We ran PBEsol on r²SCAN geometries on slip by 1/2[1-11] on (110) in IrAl (#221) (remark: not checked against measurements) and found that its γ-surface energy at the full slip vector, atoms relaxed only perpendicular to the slip plane is 1364 mJ/m².